Compound & Space group & Functional & Remark & Enthalpy of formation [eV per atom] \\
\hline
NaAgIn₂Se₄ & Aem2 & r2SCAN & doubtful: it includes the strain energy of another functional's geometry & -0.71 \\
BaZrPb2O6 & P4mm & optPBE-vdW & - & -2.30 \\